{"compound": "5-layer stack of MoS2 in AbA BcB AbA BcB CbC stacking", "system": "sites lettered from the bottom, anions in capitals", "method": "optB86b-vdW", "remark": "not checked against measurements", "valence band maximum relative to the vacuum above [eV]": -5.525, "conduction band minimum relative to the vacuum above [eV]": -4.545}
{"compound": "monolayer H-MoTe2 on a polar monolayer of CuInP2S6", "system": "√3×√3 on 1×1 cells, rotated by 30°, the polar layer strained to fit, the polar layer's dipole towards H-MoTe2, which lies on its side with the Cu", "method": "rev-vdW-DF2 with spin-orbit coupling", "remark": "not checked against measurements", "valence band maximum relative to the vacuum above (at Γ in the supercell's folded zone) [eV]": -4.963, "share of the valence band maximum on layer 1 from the bottom [%]": 0.00, "share of the valence band maximum on layer 2 from the bottom [%]": 100, "conduction band minimum relative to the vacuum above (at Γ in the supercell's folded zone) [eV]": -4.134, "share of the conduction band minimum on layer 1 from the bottom [%]": 90, "share of the conduction band minimum on layer 2 from the bottom [%]": 10}
{"compound": "5-layer stack of WS2 in AbA CaC AbA BcB CbC stacking", "system": "sites lettered from the bottom, anions in capitals", "method": "r²SCAN+rVV10", "remark": "not checked against measurements", "valence band maximum relative to the vacuum above (at Γ) [eV]": -5.365, "share of the valence band maximum on layer 1 from the bottom [%]": 2, "share of the valence band maximum on layer 2 from the bottom [%]": 14, "share of the valence band maximum on layer 3 from the bottom [%]": 35, "share of the valence band maximum on layer 4 from the bottom [%]": 38, "share of the valence band maximum on layer 5 from the bottom [%]": 10}
{"compound": "antiparallel PtS2 homobilayer with the stacking sequence AbC AcB", "system": "under a vertical pressure of 2 GPa, sites lettered from the bottom, anions in capitals", "method": "rev-vdW-DF2", "remark": "not checked against measurements", "valence band maximum relative to the vacuum above [eV]": -5.827, "conduction band minimum relative to the vacuum above [eV]": -4.911}
{"compound": "monolayer H-WSTe (S-W-Te from bottom to top) on monolayer MoSe2 with AbA CaC stacking", "system": "sites lettered from the bottom, anions in capitals, strained to a common lattice", "method": "rev-vdW-DF2 with spin-orbit coupling", "remark": "not checked against measurements", "valence band maximum relative to the vacuum above (at Γ) [eV]": -3.836, "share of the valence band maximum on layer 1 from the bottom [%]": 55, "share of the valence band maximum on layer 2 from the bottom [%]": 45, "conduction band minimum relative to the vacuum above (at 0.56 of the way from Γ to K) [eV]": -3.350, "share of the conduction band minimum on layer 1 from the bottom [%]": 5, "share of the conduction band minimum on layer 2 from the bottom [%]": 95}
{"compound": "bilayer of α-In2Se3-type In2S3 (fourfold side down) in AbBcA BcCaB stacking", "system": "sites lettered from the bottom, anions in capitals", "method": "optB86b-vdW", "remark": "not checked against measurements; rough, as the gap is nearly or fully closed; a layer's own planes slip at some shifts, so it may keep its form only by symmetry", "valence band maximum relative to the vacuum above [eV]": -7.157, "conduction band minimum relative to the vacuum above [eV]": -7.142}
{"compound": "a 4-layer stack of GaSe in AbbA BccB AbbA BccB stacking", "system": "sites lettered from the bottom, anions in capitals", "method": "rev-vdW-DF2", "remark": "not checked against measurements", "valence band maximum relative to the vacuum above [eV]": -5.436, "conduction band minimum relative to the vacuum above [eV]": -4.415}
{"compound": "5-layer stack of BN in Ab Ca Ab Ca Ac stacking", "system": "sites lettered from the bottom, anions in capitals", "method": "r²SCAN+rVV10", "remark": "not checked against measurements", "valence band maximum relative to the vacuum above (at 0.95 of the way from Γ to K) [eV]": -6.095, "share of the valence band maximum on layer 1 from the bottom [%]": 0.00, "share of the valence band maximum on layer 2 from the bottom [%]": 0.00, "share of the valence band maximum on layer 3 from the bottom [%]": 1, "share of the valence band maximum on layer 4 from the bottom [%]": 38, "share of the valence band maximum on layer 5 from the bottom [%]": 62}
{"compound": "a bilayer of MoSSe (Se-Mo-S from the bottom) on MoSSe (S-Mo-Se from the bottom) in AbA CbC stacking", "system": "sites lettered from the bottom, anions in capitals", "method": "rev-vdW-DF2", "remark": "not checked against measurements", "valence band maximum relative to the vacuum above [eV]": -6.111, "conduction band minimum relative to the vacuum above [eV]": -4.760}
{"compound": "rhombohedrally stacked H-MoTe2 bilayer (AbA/BcB from bottom to top)", "system": "at -4% biaxial strain, sites lettered from the bottom, anions in capitals", "method": "LDA", "remark": "not checked against measurements", "valence band maximum relative to the vacuum above [eV]": -4.684, "conduction band minimum relative to the vacuum above [eV]": -4.148}
{"compound": "R-type WSe2 homobilayer with AbA BcB stacking", "system": "at -4% biaxial strain, sites lettered from the bottom, anions in capitals", "method": "rev-vdW-DF2", "remark": "not checked against measurements", "valence band maximum relative to the vacuum above [eV]": -5.184, "conduction band minimum relative to the vacuum above [eV]": -4.003}
{"compound": "an antiparallel bilayer of MoSe2 in AbA BaB stacking", "system": "sites lettered from the bottom, anions in capitals", "method": "r²SCAN+rVV10", "remark": "not checked against measurements", "valence band maximum relative to the vacuum above (at Γ) [eV]": -5.382, "share of the valence band maximum on layer 1 from the bottom [%]": 50, "share of the valence band maximum on layer 2 from the bottom [%]": 50, "conduction band minimum relative to the vacuum above (at 0.53 of the way from Γ to K) [eV]": -4.020, "share of the conduction band minimum on layer 1 from the bottom [%]": 50, "share of the conduction band minimum on layer 2 from the bottom [%]": 50}